* Si/Ti-terminated (210) face of TiSi with one silver atom substituted at a top-layer silicon site, axes b < c < a: rev-vdW-DF2 height of the silver atom over the uppermost atoms of the pristine surface 0.37 angstrom, off-centre displacement of the silver atom 0.38 angstrom, Ag–Si nearest-neighbour distance 2.55 angstrom, Ag–Ti nearest-neighbour distance 2.71 angstrom, Ag Bader charge -0.80 e, maximum atomic displacement d$_{max}$ in the host 0.13 angstrom
* Ag_Si in C54-TiSi$_{2}$(131) (Si/Ti termination, site depth 2.8 Å), axes a < b < c: rev-vdW-DF2 height of the silver atom over the uppermost atoms of the pristine surface -2.79 angstrom, off-centre displacement of the silver atom 0.06 angstrom, Ag–Si nearest-neighbour distance 2.57 angstrom, Ag–Ti nearest-neighbour distance 2.69 angstrom, Ag Bader charge -0.64 e, maximum atomic displacement d$_{max}$ in the host 0.18 angstrom
* Ag substituted for one Si atom 2.7 Å below the Si-terminated hexagonal MoSi$_{2}$(10$\bar{1}$1) surface: rev-vdW-DF2 height of the silver atom over the uppermost atoms of the pristine surface -2.68 angstrom, off-centre displacement of the silver atom 0.06 angstrom, Ag–Si nearest-neighbour distance 2.61 angstrom, Ag–Mo nearest-neighbour distance 2.66 angstrom, Ag Bader charge -0.43 e, maximum atomic displacement d$_{max}$ in the host 0.19 angstrom